{"compound": "ZrTiSn2Se2", "space_group": "P4mm", "system": "at 3 GPa", "method": "r²SCAN", "density of states within about 0.2 eV of the Fermi level [states/eV per atom]": 0.359}
{"compound": "Fe₃InSn₂", "space_group": "P6/mmm", "method": "SCAN", "remark": "not the ground state", "density of states within about 0.2 eV of the Fermi level [states/eV per atom]": 0.412, "spin polarisation near the Fermi level [%]": -34.19, "largest spin moment on one atom [μB]": 2.328}
{"compound": "SrRhH₆", "space_group": "R3̄m", "method": "r²SCAN", "density of states within about 0.2 eV of the Fermi level [states/eV per atom]": 0.743}
{"compound": "WFeIr₂", "space_group": "P4/mmm", "system": "fixed NbFeIr₂ cell", "method": "r²SCAN", "density of states within about 0.2 eV of the Fermi level [states/eV per atom]": 0.476, "mean Fermi velocity [10⁵ m/s]": 4.782, "spin polarisation near the Fermi level [%]": -19.95, "largest spin moment on one atom [μB]": 2.818}
{"compound": "Ti₂Cu₃", "space_group": "P4/nmm", "system": "under biaxial strain of +3.6% in the (001) plane", "method": "PBEsol", "density of states within about 0.2 eV of the Fermi level [states/eV per atom]": 0.511, "spin polarisation near the Fermi level [%]": 2.90, "largest spin moment on one atom [μB]": 0.208, "energy relative to the unstrained cell [meV/atom]": 24.55, "mean in-plane stress, positive in tension [GPa]": 7.924}
{"compound": "RuTi₂O₆", "space_group": "P312", "system": "under biaxial strain of +0.75% in the (0001) plane", "method": "PBEsol", "density of states within about 0.2 eV of the Fermi level [states/eV per atom]": 0.404, "spin polarisation near the Fermi level [%]": -53.04, "largest spin moment on one atom [μB]": 1.190, "energy relative to the unstrained cell [meV/atom]": 1.086, "mean in-plane stress, positive in tension [GPa]": 2.506}
{"compound": "TiCr₅Ga₂", "space_group": "P4̄m2", "system": "ε_[100] = -1.5%, uniaxial", "method": "r²SCAN", "density of states within about 0.2 eV of the Fermi level [states/eV per atom]": 0.564, "energy relative to the unstrained cell [meV/atom]": 1.200}
{"compound": "Eu2CuH6", "space_group": "P-3m1", "method": "LDA+U", "density of states within about 0.2 eV of the Fermi level [states/eV per atom]": 0.208, "spin polarisation near the Fermi level [%]": 29.66, "largest spin moment on one atom [μB]": 6.670}
{"compound": "In₃AlN₃Sb", "space_group": "Pm", "method": "optPBE-vdW", "density of states within about 0.2 eV of the Fermi level [states/eV per atom]": 0.189}
{"compound": "Hf3Co3Cu4", "space_group": "P3m1", "system": "on the lattice of Ti3Co3Cu4", "method": "optPBE-vdW", "density of states within about 0.2 eV of the Fermi level [states/eV per atom]": 0.747, "spin polarisation near the Fermi level [%]": -38.14, "largest spin moment on one atom [μB]": 1.569}
{"compound": "TiNb₇", "space_group": "P4/mmm", "method": "PBEsol", "density of states within about 0.2 eV of the Fermi level [states/eV per atom]": 1.619}
{"compound": "Cs5KBi2", "space_group": "P-6m2", "method": "PBEsol", "density of states within about 0.2 eV of the Fermi level [states/eV per atom]": 0.364}
{"compound": "WPd7", "space_group": "I4/mmm", "system": "at 3 GPa", "method": "TM", "density of states within about 0.2 eV of the Fermi level [states/eV per atom]": 0.734}
{"compound": "BaZnIn", "space_group": "C2/m", "method": "MS-PBEl", "density of states within about 0.2 eV of the Fermi level [states/eV per atom]": 0.770}
{"compound": "TaGe2", "space_group": "P6222", "method": "LDA", "density of states within about 0.2 eV of the Fermi level [states/eV per atom]": 0.368}
{"compound": "Ni2CuSn2", "space_group": "P3m1", "method": "LDA", "density of states within about 0.2 eV of the Fermi level [states/eV per atom]": 0.359}
{"compound": "La2CdSi2", "space_group": "C2/m", "method": "r²SCAN", "density of states within about 0.2 eV of the Fermi level [states/eV per atom]": 0.284}
{"compound": "CrMg2AuN", "space_group": "P4/mmm", "method": "PBEsol", "remark": "not the ground state", "density of states within about 0.2 eV of the Fermi level [states/eV per atom]": 0.524, "spin polarisation near the Fermi level [%]": -1.76, "shear modulus (Hill average) [GPa]": 62.22, "Young's modulus (Hill average) [GPa]": 153.0, "elastic constant C11 [GPa]": 152.6, "elastic constant C12 [GPa]": 32.51}
{"compound": "Mo₃Al", "space_group": "Fm3̄m", "method": "optB88-vdW", "density of states within about 0.2 eV of the Fermi level [states/eV per atom]": 0.821, "mean Fermi velocity [10⁵ m/s]": 4.549}
{"compound": "beta-tungsten", "system": "ε_[110] = -1.5%, uniaxial", "method": "r²SCAN", "remark": "doubtful", "density of states within about 0.2 eV of the Fermi level [states/eV per atom]": 0.325}
{"compound": "HfSnMnN", "space_group": "Cmcm", "method": "PBEsol", "density of states within about 0.2 eV of the Fermi level [states/eV per atom]": 0.806}
{"compound": "La₂RhCuB₂N₂", "space_group": "P4̄m2", "method": "r²SCAN", "density of states within about 0.2 eV of the Fermi level [states/eV per atom]": 0.400, "shear modulus (Hill average) [GPa]": 68.99, "Young's modulus (Hill average) [GPa]": 180.5, "elastic constant C11 [GPa]": 223.2, "elastic constant C12 [GPa]": 134.0, "elastic constant C13 [GPa]": 112.2}
{"compound": "V₆Cu₃Ag", "space_group": "Amm2", "method": "vdW-DF2", "density of states within about 0.2 eV of the Fermi level [states/eV per atom]": 0.813}
{"compound": "TaTiMoPd", "space_group": "P4mm", "method": "PBEsol+SOC", "density of states within about 0.2 eV of the Fermi level [states/eV per atom]": 0.805, "mean Fermi velocity [10⁵ m/s]": 3.266}